MnScAlS$_{2}$Se$_{2}$ (No. 1) by LDA+U (remark: doubtful: it includes the strain energy of another functional's geometry) → enthalpy of mixing ΔH$_{mix}$ from the P1 end members MnSc$_2$S$_2$Se$_2$ and MnAl$_2$S$_2$Se$_2$ 9.160 meV/atom